Compound & Symmetry & Theory & Result \\
\hline
GeSiB$_{5}$ & C2 & GGA-PBEsol & theoretical density 3.44 g/cm3; decomposition energy (negative if stable) 48 meV per atom \\
SrSi$_{4}$O$_{9}$ & Pbcm & r²SCAN & theoretical density 2.92 g/cm3; decomposition energy (negative if stable) 40 meV per atom; cohesive energy (E$_{coh}$) 6.36 eV atom⁻¹ \\